Computed values

| formula | system | theory | remark | result |
|---|---|---|---|---|
| amorphous In-Ga-Zn-O (In:Ga:Zn = 2:3:1) | Ga atom (bonded to 4 O; 3.82 Å from the defect) at interstitial H (charge -1; as H on metal; nearest metals Zn at 1.6 Å, Zn at 1.8 Å, In at 2.6 Å, Ga at 3.1 Å and Ga at 3.4 Å) | r2SCAN | such values missed their lab check; a learned potential made the glass; usually not the lowest form at this charge; includes a lasting rearrangement of the glass | C_Q(⁷¹Ga) -7.9 MHz; EFG tensor asymmetry 0.50 |
| amorphous Ga-Zn-O with Ga:Zn = 1:1 | Ga atom (bonded to 5 O; 3.92 Å from the defect) at interstitial H (charge +1; as a hydroxyl; nearest metals Zn at 2.3 Å, Zn at 2.4 Å, Zn at 2.4 Å, Zn at 2.6 Å and Ga at 3.6 Å) | HSE06 on r²SCAN geometries | such values missed their lab check; a learned potential made the glass | C_Q(⁷¹Ga) -17.8 MHz |